Pt6Pd5Si [Cmmm] (at the lattice parameters of Pt6Ni5Si) was studied in r²SCAN, where its density of states within about 0.4 eV of the Fermi energy equals 0.900 states/eV per atom.